First-principles data

With r2SCAN+U, we obtain for Ga1 Ni1 O4 Zn1 (No. 15) a heat of formation of -1.7 eV atom⁻¹.
With r2SCAN+rVV10, we obtain for V2O5 (Pnma) a heat of formation of -2.5 eV atom⁻¹. As measured, V2O5 (Pmmn) has a formation enthalpy of -370.6 kcal/mol (298.15 K).
With r2SCAN+U, we obtain for NiTeO4 (P21/c) a heat of formation of -1.2 eV atom⁻¹.
With r2SCAN+U, we obtain for Co1 F4 Ra1 (No. 4) a heat of formation of -3.2 eV atom⁻¹.
Calculations on Ca6 S5 Se1 (No. 12) with DFT-r2SCAN yield a heat of formation of -2.4 eV atom⁻¹.
Calculations on LuCu6O8 (Fm-3m) with DFT-r2SCAN yield a heat of formation of -1.2 eV atom⁻¹.
Calculations on Ag2 Cd1 Ge1 Se2 Te2 (No. 42) with r2SCAN+rVV10 yield a heat of formation of -0.2 eV atom⁻¹.
With DFT-r2SCAN, we obtain for As1 Ba1 Cd1 F1 (No. 129) a heat of formation of -2.1 eV atom⁻¹.
With r2SCAN+rVV10, we obtain for Ba2 Cu2 Se5 U1 (No. 12) a heat of formation of -1.6 eV atom⁻¹.
Calculations on In3 La1 S6 (No. 11) with DFT-r2SCAN yield a heat of formation of -1.2 eV atom⁻¹.
Calculations on MgHgS2 (Pmc21) with DFT-r2SCAN yield a heat of formation of -0.9 eV atom⁻¹.
Calculations on Ca2GaGeN (P21/m) with DFT-r2SCAN yield a heat of formation of -0.8 eV atom⁻¹.